Simulation summary

Task: estimate the PBEsol on r²SCAN geometries result for Cu_Ir in Ir [Fm-3m, No. 225] (remark: not checked against measurements).
Answer: solution energy (against bulk Cu) 0.48 eV

Task: estimate the transition-state theory on rev-vdW-DF2//r²SCAN+rVV10 result for the reaction Ru(dmbd)(CO)3 → Ru(dmbd)(CO)2* + CO* (Ru(dmbd)(CO)3 = tricarbonyl(2,3-dimethylbutadiene)ruthenium) at a full inhibitor layer of acetic acid (bound by AcOH → C2H3O2* + ½ H2; 5.6 per nm²) on bare TiN(100) (1.78 nm² cell, gas at 10 Pa) (remark: not checked against measurements; from a constrained structure, not a true saddle; with estimated vibrations).
Answer: log10 of the reaction probability per collision (250 °C) -38.3

Q: What does transition-state theory on optB88-vdW//r²SCAN+rVV10 give for tetrakis(dimethylamido)hafnium adsorbed on a full inhibitor layer of aniline (bound by aniline + OH* → C6H6N* + H2O; 3.6 per nm²), less one molecule per cell, on wurtzite-type CoO(0001) surface with a bridging OH coverage of 5.7 nm⁻² (model of the native oxide of Co) (1.40 nm² cell) (remark: not checked against measurements; this method nearly closes the oxide's gap; with estimated vibrations)?
A: The Arrhenius activation energy of molecular desorption (250 °C) is 1.12 eV, the log10 of the rate constant of molecular desorption in s⁻¹ (150 °C) is 5.7, the log10 of the rate constant of molecular desorption in s⁻¹ (250 °C) is 8.3 and the log10 of the rate constant of molecular desorption in s⁻¹ (350 °C) is 10.0.

Q: What does optB88-vdW//rev-vdW-DF2 give for TiHBr3* + H* → TiBr3* + H2* on γ-TiAl(110) (Al termination) (remark: this method puts whole depositions too far uphill)?
A: The reaction energy (each species adsorbed separately) is 1.03 eV.

Q: What does rev-vdW-DF2//r²SCAN+rVV10 give for the reaction Ru(cymene)(chd) → Ru(cymene)* + chd* (Ru(cymene)(chd) = (1,3-cyclohexadiene)(p-cymene)ruthenium) on clean Ru(0001) (1.01 nm² cell) (remark: r2SCAN+rVV10 missed its lab check on barriers; a higher saddle may lie on the way; crowded by its periodic images)?
A: The transition-state energy (relative to the separated reactants) is -2.21 eV and the largest barrier from a minimum on the path itself is 0.80 eV.

Q: What does r²SCAN give for Zn on La's site in hexagonal La2O3 [P-3m1] (in its lowest form at each charge) (remark: not checked against measurements)?
A: The relaxation volume (charge -1, Fermi level at the valence band top) is -2.9 Å³, the relaxation volume (charge -1, Fermi level at the conduction band bottom) is -3.2 Å³, the slope of the formation energy with tensile biaxial strain in the (001) plane (charge -1, Fermi level at the valence band top) is 93 meV/% and the slope of the formation energy with tensile strain under uniaxial stress along [100] (charge -1, Fermi level at the valence band top) is 18 meV/%.

Q: What does PBE0-D3(BJ)//ωB97X-D3(BJ) give for the gas-phase dissociation SiH2 → SiH + H (remark: not checked against measurements)?
A: The bond dissociation energy at 0 K is 3.08 eV.

Task: estimate the LAK ΔSCF on r²SCAN geometries result for a Ga atom (with a share of the trapped electrons; neighbours O at 1.86, 1.93 and 2.11 Å; H at 2.04 Å; nearest metal Ga at 2.44 Å; 1.5 Å from the defect) at an O vacancy holding one H (charge -1; as H on metal; the missing O was bonded to 3 Ga; nearest metals Ga at 1.5 Å, Ga at 1.7 Å, Ga at 2.2 Å, Ga at 2.9 Å and Ga at 3.4 Å) in Ga2O3 (amorphous) (remark: not checked against measurements; a learned potential made the glass; metals trap two of the electrons, and in HSE06 such forms are almost never as stable as charge +1; includes a lasting rearrangement of the glass; without the cell's charged background, about 0.2 eV higher per unit of positive charge).
Answer: core-level Ga 2p binding-energy shift (relative to its element's mean in the defect-free film) -0.38 eV

Task: estimate the r²SCAN result for an In atom (neighbours O at 2.07, 2.17, 2.21 and 2.24 Å; nearest metal Zn at 2.91 Å; 2.64 Å from the defect) with the most spin in its sphere at an O vacancy (charge +1; the missing O was bonded to 3 In and 2 Zn; nearest metals In at 2.4 Å, Zn at 2.4 Å, In at 2.5 Å, Zn at 2.5 Å and In at 2.6 Å) in amorphous InGaZnO_x (In/Ga/Zn molar ratio 4/1/1) (remark: a learned potential made the glass; it may ionize in a larger cell; this form is never the stable one in HSE06).
Answer: net s spin on the atom (in its PAW sphere) 0.117 electrons, net p spin on the atom (in its PAW sphere) 0.062 electrons and net d spin on the atom (in its PAW sphere) 0.002 electrons

Task: estimate the PBE0-D3(BJ)//ωB97X-D3(BJ) result for gaseous WCl2Br (name: bromodichlorotungsten) (remark: the doublet is spin-contaminated, so the true gap may differ much).
Answer: electronic energy of the doublet relative to the quartet 0.58 eV

Q: What does PBEsol ΔSCF on r²SCAN+rVV10 geometries give for a surface Al atom (bonded to 3 O, and to N of the adsorbate; 0.3 Å above the adsorbate-free surface's top heavy atom) beside intact adsorbed HNMe2 on clean α-Al2O3(0001) slab (coverage 0.73 per nm²) (remark: its calibration, in a metal, may not carry over)?
A: The core-level Al 2p3/2 binding energy (from the vacuum level of the adsorbate-free surface, calibrated to one measured line) is 78.10 eV.

Task: estimate the GGA-PBEsol result for the tungsten–vacancy pair moving on the gold sublattice in Au (path: the lowest for long-range travel) (remark: this method missed its lab check).
Answer: migration volume (positive if pressure raises the barrier) 3.9 Å³, slope of the migration barrier with tensile biaxial strain in the (111) plane (minimum over orientations) -45 meV/%, slope of the migration barrier with tensile biaxial strain in the (111) plane (maximum over orientations) -8 meV/%, slope of the migration barrier with tensile strain under uniaxial stress along [100] (minimum over orientations) -75 meV/% and slope of the migration barrier with tensile strain under uniaxial stress along [100] (maximum over orientations) 33 meV/%

Task: estimate the DD-r²SCAN result for W_i in zinc-blende SiGe [F-43m, No. 216] (an ordered alloy, in its lowest form at each charge) (remark: not checked against measurements).
Answer: isotropic principal value of the elastic dipole (positive if it expands the crystal) (charge 0) 2.7 eV

Q: What does PBE0-D3(BJ) on r²SCAN+rVV10 geometries give for one N2 molecule in amorphous SiOC (9 at.% C, no H, modeled as Si42C10O64) (at one cell's lowest site, centred 3.22 Å from the nearest atom of the undisturbed glass, closest contact N to O 3.04 Å) (remark: not checked against measurements; the glass is a bond-switching model; for the intact gas, which may also react with the glass)?
A: The solution energy (from the free gas, negative if bound) is -0.30 eV.

Q: What does rev-vdW-DF2 give for *BHOH → *BOH + *H over Mo(321) (remark: not checked against measurements)?
A: The reaction energy (each species adsorbed separately) is -0.31 eV.

Task: estimate the r²SCAN result for an In atom (bonded to 6 O; 3.93 Å from the defect) at an O vacancy (charge +2; the missing O was bonded to 2 In and 1 Ga; nearest metals In at 2.3 Å, In at 2.5 Å, Ga at 3.0 Å, In at 3.2 Å and Ga at 3.4 Å) in InGaZnO4 (amorphous) (remark: not checked against measurements; a learned potential made the glass; without the cell's charged background, about 0.2 eV higher per unit of positive charge; with the core hole its sign may differ).
Answer: initial-state In 1s binding-energy shift (relative to its element's mean in the defect-free film) -0.20 eV and initial-state In 1s binding-energy shift (relative to the same atom without the defect) 0.28 eV